Calculated properties

crystal & symmetry & system & functional & result & experiment \\
\hline
CoOs$_{3}$ (20$\bar{2}$1) & No. 187 & - & r2SCAN meta-GGA & surface energy γ 3.26 J/m2 & - \\
Ca$_{3}$MgO$_{4}$ & No. 65 & - & diffusion Monte Carlo on cohesion (with LDA's fixed nodes) & E$_{coh}$ (DMC) 5.38 eV per atom & - \\
wurtzite GaAs & - & - & HSE06 hybrid DFT & calculated VBM–CBM gap 1.44 eV & GaAs (F-43m): band gap = 1.42 eV (300 K, bulk) \\
Ta$_{4}$NiGa & No. 124 & - & r2SCAN meta-GGA & volume 16.2 Å³/atom & - \\
Y3Pt & Pnma & no spin & r2SCAN meta-GGA & compression modulus 56 GPa & - \\
chalcopyrite-type ZnSiP$_{2}$ & - & - & r2SCAN meta-GGA & volume 18.9 Å³/atom & - \\
LiTlCl$_{4}$ & No. 12 & - & HSE06 hybrid DFT & calculated VBM–CBM gap 3.25 eV & - \\
CrMoO4 & Cmmm & - & r2SCAN meta-GGA & net magnetization 0.00 μB per atom & - \\